First-principles data

| formula | theory | remark | log10 of the rate constant for desorption in s⁻¹ at 200 °C | log10 of the rate constant for desorption in s⁻¹ at 300 °C | log10 of the rate constant for desorption in s⁻¹ at 400 °C |
|---|---|---|---|---|---|
| MoOF₂ on Mo(321) | detailed balance with unit sticking on RPBE//rev-vdW-DF2 | the same calculation in rev-vdW-DF2 missed its lab check on binding energies; some starts fell apart, so it may be short-lived | -22.4 | -15.2 | -10.2 |